According to r2SCANh, tetragonal Rb2LiDyBr6 in P4/mmm has a net magnetization of 0.50 μ_B/atom.
At the TPSS level, a 2D form of orthorhombic SnTeS4 in Pmn21 (thickness 1 layer) shows a VBM depth below vacuum of 5.99 eV.
At the DFT-PBEsol level, a neutral Si vacancy in Cu5Si in P-62m (36-atom cell) shows an average DOS within approximately ±0.4 eV of the Fermi level of 0.306 states/eV per atom.
According to DFT-PBEsol, the rhombohedral MgAu4Zn2Al(10-10) surface in R-3m (3.9 Å thick film) has a surface energy of 1.10 J/m².